Calculated properties

Task: estimate the v2-sregTM result for V5W11 (P4/mmm, #123).
Answer: density of states N(E) averaged over approximately EF ± 0.4 eV 0.516 states/eV per atom

Q: What does DFT-r2SCAN give for Ag substituting for Hg (site 2 of 2) in Hg3Zn2Te5 (C2) (1 in 9)?
A: The a is 14.17 Å, the b is 6.343 Å, the c is 10.02 Å, the average distance from the dopant site to its 4 nearest neighbors is 2.766 Å and the ΔV_atom/V_atom is -0.967 %.